Calculated properties

Calculations on holes in CaHfGe2O7 [C2] with HSE06 + spin-orbit coupling yield a Seebeck coefficient at 900 K (doping 1e+18 per cm³) of 813 μV/K, a Seebeck coefficient at 900 K (doping 1e+19 per cm³) of 615 μV/K, a Seebeck coefficient at 900 K (doping 1e+20 per cm³) of 417 μV/K and a Seebeck coefficient at 900 K (doping 1e+21 per cm³) of 221 μV/K. Calculations on CaLaFeTiO6 [Pc] (temp. 600 K) with r2SCAN+U yield a lattice thermal conductivity (a) of 2.4 W/(m K), a lattice thermal conductivity (b) of 2.1 W/(m K) and a lattice thermal conductivity (c) of 2.3 W/(m K). Calculations on KSmTe2 [R-3m] with HSE06 hybrid DFT yield a undoped Seebeck coefficient (900 K) of -136 μV/K. Calculations on Sb4Se3S3 [P21/m] with r2SCAN+rVV10 yield a rms displacement along one axis at 298 K (Sb) of 0.130 Å, a rms displacement along one axis at 298 K (Se) of 0.118 Å and a rms displacement along one axis at 298 K (S) of 0.122 Å. With r2SCAN meta-GGA, we obtain for GaAlS3 [Cc] (remark: signs depend on the cell's orientation) a Pockels coefficient (r33) of -1.49 pm/V, a Pockels coefficient (r13) of 1.39 pm/V, a Pockels coefficient (r42) of 1.19 pm/V, a Pockels coefficient (r23) of 1.08 pm/V, a Pockels coefficient (r51) of 0.94 pm/V and a Pockels coefficient (r11) of 0.65 pm/V. With r2SCAN meta-GGA, we obtain for SrLa2Ta2N6 [I4/mmm] (temp. 300 K) a lattice thermal conductivity within one 100 nm grain (a) of 5.3 W/(m K), a lattice thermal conductivity within one 100 nm grain (b) of 5.3 W/(m K) and a lattice thermal conductivity within one 100 nm grain (c) of 1.8 W/(m K). With r2SCAN meta-GGA, we obtain for NbFe6Ge6 [P6/mmm] (remark: without LO-TO splitting) a highest zone-center phonon frequency of 337 cm-1. Calculations on Ag3NSeO3 [R3c] with r2SCAN + spin-orbit coupling (remark: The undoped crystal's own electrons and holes change the coefficient by 10 μV/K or more up to 10¹⁹ per cm³ at 900 K, and the second set's often at heavier doping and lower temperature too. Those values, of which some even have their sign reversed, hang on the gap, and on giving electrons and holes the same relaxation time. r2SCAN usually makes a gap too narrow. HSE06 gives these bands a gap of 1.84 eV) yield a undoped conductivity over relaxation time (a, 600 K) of 0.0016 ×10¹⁸ per Ω m s, a undoped conductivity over relaxation time (a, 900 K) of 0.054 ×10¹⁸ per Ω m s, a undoped conductivity over relaxation time (c, 600 K) of 0.0013 ×10¹⁸ per Ω m s and a undoped conductivity over relaxation time (c, 900 K) of 0.046 ×10¹⁸ per Ω m s.